Simulation summary

[HISS] interstitial oxygen close to the interface of a-HfO2 on 1L WSe2, on the a-HfO2 side, 6.8 Å from interface 2, bonds to Hf: 3 at charge 0, 3 at charge -2 (remark: one site in one model; shallow levels aren't counted; its depth differs with its charge): q (stable for all EF in the 1L-WSe2 gap) = -2 e